According to HSE, the (001) surface of Fe2Al (I41/amd) (22.3 Å film) has a calculated energy band gap of 0.00 eV.